r2SCAN+U gives ZnCr(BO<sub>3</sub>)<sub>2</sub> (R-3) a V<sub>zz</sub> at the O nucleus of -6.84 ×10²¹ V/m², an asymmetry parameter η of the O EFG tensor of 0.56, an O quadrupolar coupling magnitude of 4.24 MHz and a highest O NQR frequency of 1.20 MHz.